First-principles data

Crystal, Space group, Case, Theory, Remark, Defect formation energy [eV]
Sc5Pd2As, Fmmm, "neutral Pd vacancy, relative to the pure elements, supercell of 32 atoms", HSE06, doubtful: it includes the strain energy of another functional's geometry, 2.82
La9In3N2, P-3m1, "neutral La interstitial, 28-atom cell, from the pure elements", PET-OMAD-S (machine-learned potential), -, 1.56
Y3Rh3In2, P63/mcm, "neutral Y vacancy, relative to the pure elements, supercell of 32 atoms", optB88-vdW, doubtful: it includes the strain energy of another functional's geometry, 3.20
tetragonal NaAlH4, -, "neutral Na vacancy, relative to the pure elements, supercell of 60 atoms", PET-OMat-S (machine-learned potential), -, 1.78
Zr6AuGa, Pm-3, "neutral antisite Zr on the Au sublattice, relative to the pure elements, supercell of 32 atoms", PET-MAD-S 1.6 (machine-learned potential), -, 1.90
Ba2UNiO6, Fm-3m, "neutral Li interstitial, 40-atom cell, from the pure elements", PBEsol, -, 0.46
Ti6PtNiSi8, Pm, "neutral Ti vacancy (site 6 of 6), relative to the pure elements, supercell of 32 atoms", r2SCAN, -, 1.99
Pt5Zn6, Immm, "neutral Pt-on-Zn antisite (12-fold site), 33-atom cell, Zn-rich", optB88-vdW, doubtful: it includes the strain energy of another functional's geometry, 2.16
Sr2RuAlO6, Fm-3m, "neutral Al vacancy, relative to the pure elements, supercell of 40 atoms", LDA, not the ground state; doubtful: it includes the strain energy of another functional's geometry, 9.04
NiAu3, P4/mmm, "neutral Au vacancy (12-fold site), 32-atom supercell, Au-rich conditions", PBEsol, -, 0.80
Y2Fe3Al, R-3m, "neutral Y vacancy, relative to the pure elements, supercell of 24 atoms", MACE-MPA-0 (machine-learned potential), -, 1.71
SrLa3Rh8, R3m, "neutral Rh vacancy (site 4 of 4), relative to the pure elements, supercell of 36 atoms", r2SCAN+SOC, doubtful: it includes the strain energy of another functional's geometry, 1.86